DFT results

We ran HSE06 on the (11-20) surface of rhombohedral Ti2PdN in R-3m (thickness t = 8.8 Å) and found that its average DOS within approximately ±0.2 eV of the Fermi level is 0.401 states/eV per atom.

When Ge substituting for Sn in LaAg2Sn in P63/mmc (1 in 8) is calculated with MACE-MPA-0 (machine-learned potential), the substitutional energy is 0.50 eV.

We ran r2SCAN+D3(BJ)-ATM on the neutral O(i) defect in orthorhombic Cs2ZrSe3 in Cmcm (24-atom simulation cell, with respect to the elemental phases) and found that its defect formation energy is -1.26 eV.

We ran N12-SX on the (010) surface of monoclinic Mg2CdSe3 in Cc (thickness t = 6.3 Å) and found that its computed bandgap energy is 3.24 eV.

When Nb4CoAs in P4/mcc is calculated with r2SCAN+rVV10, the formation energy is -0.33 eV atom⁻¹.

When the In(Ag) defect (site 3 of 3) in rhombohedral Ag3Cu3Al in R3m (1 in every 12 substituted) is calculated with LDA (remark: doubtful: it includes the strain energy of another functional's geometry), the substitutional energy is -0.16 eV.

When the (11-20) surface of trigonal BaIrGeO6 in P312 (thickness t = 10.2 Å) is calculated with HSE06 (remark: not the ground state), the net magnetic moment μ is 0.22 Bohr magnetons per atom.

We ran BLYP on orthorhombic ordered IrAl0.5Ga0.5O4 in Imm2 (remark: doubtful: it includes the strain energy of another functional's geometry) and found that its formation energy is -1.53 eV atom⁻¹.